Computed values

| formula | theory | remark | distance from oxygen to the closest atom in its first coordination shell [Å] | maximum first-shell O–neighbour separation r_max [Å] |
|---|---|---|---|---|
| brucite-type H2CdO2 | PBE+D3(BJ) | doubtful | 0.969 | 0.969 |